DFT results

Compound; Case; Method; Carbon-13 contact hyperfine coupling [MHz]; Dipolar ¹³C hyperfine coupling constant T (A∥ = a_iso + 2T) [MHz]; Voronoi spin population of the atom [electrons]; s-projected spin magnetization within the atom's PAW sphere [electrons]; Atomic p spin population ρp (PAW sphere) [electrons]
4H-SiC; F–vacancy complex (F_C–V_Si), 4H polytype, charge +1, spin 1, on the hexagonal site of Si and the quasi-cubic site of C, about Cs symmetry, nucleus: C with 3 Si at 1.83 Å, with the most spin, mean of 3 alike; DFT-HSE06; 68.4; 23.2; 0.535; 0.028; 0.267